First-principles data

Within DFT-PBEsol, alpha-iron(001) (7.0 Å thick) is found to have a magnetic moment per atom of 2.53 Bohr magnetons per atom.